Computed values

the gas-phase ion-pair formation e⁻ + CaI2 → CaI⁺ + I⁻ + e⁻
functional: CCSD(T)//ωB97X-D3(BJ)
remark: not checked against measurements
thermodynamic threshold energy at 0 K: 6.72 eV

HfCl₄ on As-dimer-terminated GaAs(100)-(2×2) with an H coverage of one per dimer, associative (non-dissociative) adsorption at 0.78 nm⁻²
functional: HSE06-D3//r2SCAN+rVV10
remark: not checked against measurements
adsorption energy (negative if bound): -1.24 eV

S at the coincidence interface of Rh(111) with O-terminated α-quartz SiO2(0001), substituting on the most open Rh site, one solute atom per 0.81 nm², matched at 13:4 surface cells, rotated by 13.9°, SiO2 strained by -1.5% and -1.5%
functional: r2SCAN meta-GGA
remark: not checked against measurements; an idealized interface, with no sites tried inside the SiO2
ΔE_seg (bulk Rh substitutional reference, negative = exothermic segregation): -1.95 eV

InGaZnO₄ (amorphous, low density, 5.24 g/cm³), O atom (bonded to 1 In and 2 Ga; 3.43 Å from the defect) at interstitial H (charge -1; as H on metal; nearest metals In at 1.7 Å, Ga at 2.7 Å, Zn at 3.0 Å, Zn at 3.3 Å and Ga at 3.5 Å)
functional: r2SCAN meta-GGA
remark: such values missed their lab check; a learned potential made the glass; usually not the lowest form at this charge
¹⁷O QCC (C_Q): 5.82 MHz
asymmetry parameter η of the electric field gradient tensor: 0.28

Ti₂Rh (I4/mmm)
functional: RPBE
remark: not checked against measurements
ρ₀λ product along a (constant mean free path approximation): 13.2 ×10⁻¹⁶ Ω m²
ρλ along the c axis at constant λ: 21.8 ×10⁻¹⁶ Ω m²
directionally averaged resistivity–mean free path product, constant-λ approximation: 15.2 ×10⁻¹⁶ Ω m²

clean (100) surface of TiN, surface Ti atom (bonded to 5 N, and to O of the adsorbate; 0.5 Å above the adsorbate-free surface's top heavy atom; one of 3 alike) beside reacted O3 (split into 3 × O (on Ti)), adsorbed at an areal density of 0.86/nm²
functional: r2SCAN on r2SCAN+rVV10 geometries
remark: other products may be lower
ground-state partial charge on Ti from Bader analysis: 1.98 e
Bader charge of Ti with the core hole (hole charge included): 1.69 e

gaseous Al(iPrCp)3
functional: PBE0-D3(BJ)
dipole moment of the molecule, μ: 0.60 D
HOMO level: -5.99 eV
calculated ΔE_HOMO-LUMO: 5.43 eV
zero-point vibrational energy: 1323.3 kJ mol⁻¹
entropy at 298 K and standard pressure: 733 J/(mol K)
harmonic vibrational frequency of the most intense IR band: 824 cm⁻¹

3C-SiC, Be-on-C substitution
functional: r2SCAN meta-GGA
remark: the spin is unsure
unpaired electron count at charge +4: 0.0
unpaired electron count at charge +3: 1
unpaired electron count at charge -1: 1
on-site magnetic moment of Be in the +3 charge state, integrated over the PAW sphere: 0.04 Bohr magnetons
on-site magnetic moment of Be in the -1 charge state, integrated over the PAW sphere: 0.22 Bohr magnetons

gas-phase electron-impact dissociative ionization NbF₂Cl₃ + e⁻ → Cl⁺ + NbF₂Cl₂ + 2e⁻
functional: B2GP-PLYP-D3(BJ)//ωB97X-D3(BJ)
remark: not checked against measurements
thermodynamic threshold energy at 0 K: 16.20 eV

reaction of HF with Si(OH)₃–OSi(OH)₃ (model compound for SiO₂) that cleaves the Si–O linkage in aqueous solution, extra explicit waters: 3, etchant: 1 M, mechanism: associative
functional: PBE0-D3(BJ)/SMD//B3LYP-D4
remark: this method missed its lab check; the change with temperature is unreliable
lg(k/s⁻¹) per bond from Eyring theory at 80 °C and c(etchant) = 1 mol/L: 3.0

Ni vacancy on Ni/Si-terminated fluorite NiSi2(331), unreconstructed surface, lowest-energy termination
functional: DFT (PBEsol)
remark: the same calculation in r2SCAN missed its lab check on pure metals' adatoms; its lowest form is Si vacancy plus Si on Ni's site; which defect holds an off-stoichiometry is unsure; a lower path may exist; this ideal face wouldn't be stable in equilibrium
E_f + Em, diffusion ∥ [1̄10], stoichiometric, 300 °C: 1.63 eV

Zn₂SnO₄ (P4₁22), Sb-on-Sn substitution
functional: HSE06 hybrid DFT
shortest Sb–O separation, defect charge +1: 1.96 Å
displacement of Sb from the lattice site in charge state +1: 0.02 Å